DFT results

crystal  symmetry  method  E_f [eV per atom]
rhombohedral BiInTe3  R3m  r2SCAN+rVV10  -0.32